Calculated properties

According to r²SCAN molecular dynamics, one impact of a neutral 25 eV Ar atom on AlN(0001) with NH2 on three in four of the top Al atoms and NH3 on the rest (incident along the normal, on a line that passes 0.88 Å from H 0.5 Å above the top and 0.77 Å from H 0.3 Å above the top, slab at 0 K) (remark: not checked against measurements; one trajectory, not a mean) has an angle between the outgoing direction of the reflected Ar and the surface normal of 15 degrees and an angle through which the reflected Ar projectile is deflected from its original direction of 165 degrees.